Simulation summary

1. LaTiPO (space group P4/nmm), selenium atom occupying a phosphorus lattice site (Se_P), site fraction 1/8: DFT (PBEsol) electronic DOS in a window of about ±0.4 eV centered on the Fermi energy 0.518 states/eV per atom
2. SnGe2Se2Te (space group Cmc21): SCAN computed bandgap 0.74 eV
3. Au4Cu3 (space group I4/mmm), neutral copper monovacancy (V_Cu) (13-fold site), supercell of 35 atoms: HSE06 hybrid DFT electronic DOS in a window of about ±0.4 eV centered on the Fermi energy 0.241 states/eV per atom
4. NbNi2 (space group I4/mmm), neutral nickel monovacancy (V_Ni), Ni-rich environment, 27 atoms per supercell: r2SCAN meta-GGA energy of formation 1.75 eV
5. Cd2Zn5S7 (space group R3m), neutral zinc monovacancy (V_Zn) (site 1 of 5), 42-atom supercell, elemental reference states: HSE06 hybrid DFT (remark: doubtful: it includes the strain energy of another functional's geometry) energy of formation 5.33 eV
6. WMo2SnS8 (space group Pm): SevenNet-l3i5 (machine-learned potential) (remark: doubtful: it includes the strain energy of another functional's geometry) E_form -0.61 eV per atom
7. (11-20) CaAu2Al surface (space group R-3m), d_slab = 6.7 Å: rev-vdW-DF2 (remark: doubtful) electronic DOS in a window of about ±0.2 eV centered on the Fermi energy 0.405 states/eV per atom
8. MgAcReO6 (space group P312), (11-20) surface, 5.2 Å film: r2SCAN meta-GGA mean distance to the closest neighbouring atom 1.913 Å, extent of the slab's atomic coordinates along the surface normal 6.155 Å, shortest interatomic distance 1.709 Å
9. Sr3Sn2O7 (space group Cmcm), As substituting for O (site 1 of 4), 1 in 28: HSE06 hybrid DFT (remark: doubtful: it includes the strain energy of another functional's geometry) energy of substitution 7.21 eV
10. K2HTiF7 (space group P21/m), oxygen atom occupying a fluorine lattice site (O_F) (site 2 of 5), site fraction 1/28: DFT (PBEsol) (remark: doubtful) computed widest DOS gap near the Fermi level E_F 3.224 eV
11. Ba3Ca3As4P2 (space group R32): HSE06 hybrid DFT ρ_calc 4.033 g/cc, mean distance to the closest neighbouring atom 2.796 Å, a 8.206 Å, c lattice constant 18.93 Å, mean As NN distance 2.463 Å, mean P NN distance 2.424 Å
12. LiCrSe2 (space group R-3m), (11-20) surface, 14.6 Å film: DFT (PBEsol) maximum local spin moment 2.960 μ_B
13. chalcopyrite ZnGeAs2, chromium atom occupying a germanium lattice site (Cr_Ge), site fraction 1/8: SevenNet-l3i5 (machine-learned potential) energy of substitution 0.57 eV
14. TaW3S3Se5 (space group Cm), neutral selenium monovacancy (V_Se) (site 1 of 5), supercell of 24 atoms: optB88-vdW electronic DOS in a window of about ±0.4 eV centered on the Fermi energy 0.351 states/eV per atom
15. alpha-NiMoO4, tungsten atom occupying a molybdenum lattice site (W_Mo) (site 1 of 2), site fraction 1/4: HSE06 hybrid DFT a 9.605 Å, unit cell dimension b 8.781 Å, c lattice constant 7.654 Å, ⟨d_NN⟩ (dopant site, 4-fold coordination) 1.818 Å, volumetric strain based on volume per atom 0.212 %
16. (1 0 0) Ga4AlAs5 surface (space group I-4), d_slab = 18.0 Å: DFT (PBEsol) surface energy per unit area 1.02 J m⁻²
17. Pd2F5 (space group P-1): HISS (remark: doubtful: the result may owe much to the strain of another method's geometry) electronic DOS in a window of about ±0.4 eV centered on the Fermi energy 0.242 states/eV per atom
18. WMoRu6 (space group P-3m1), (0001) surface, 8.6 Å film: HSEsol E_vac − E_F 4.77 eV
19. Mg2Cd5Te7 (space group R3m), Sb substituting for Te (site 6 of 7), 1 in 21: DD-r2SCANH computed occupied-unoccupied gap 0.000 eV
20. (10-10) CdCo2F6 surface (space group P-31m), d_slab = 13.4 Å: r2SCAN meta-GGA (remark: doubtful: the cell isn't fully relaxed) valence band maximum below the vacuum level 5.31 eV
21. IrCoGa2 (space group P4/mmm): HISS computed bandgap 0.00 eV
22. Ti3Cu (space group P4/mmm), (110) surface, 6.1 Å film: r2SCAN+rVV10 E_vac − E_F 4.05 eV
23. VB3 (space group C2/m), neutral boron monovacancy (v_B) (3-fold site), V-rich environment, 24 atoms per supercell: DFT (PBEsol) energy of formation 1.83 eV
24. TaRuPt2 (space group P4/mmm), neutral O interstitial, 32-atom cell, from the pure elements: r2SCAN meta-GGA energy of formation 0.64 eV